rock-salt CdS (Fm-3m), started as Pmmn
functional: PBE+D3(BJ)
energy relative to zinc blende: 48.07 meV per atom

ZnSe (No. 129)
functional: Stillinger-Weber (force field)
remark: doubtful: it includes the strain energy of another functional's geometry
energy relative to zinc blende: 1125 meV per atom

BP (No. 225)
functional: r2SCAN+rVV10
remark: doubtful: it includes the strain energy of another functional's geometry
energy relative to zinc blende: 1203 meV per atom

moissanite-6H (SiC), started as P63mc (form 2)
functional: PBE
energy relative to zinc blende: -0.56 meV per atom

rock-salt GaP (No. 225)
functional: PBEsol
remark: doubtful: it includes the strain energy of another functional's geometry
energy relative to zinc blende: 341.0 meV per atom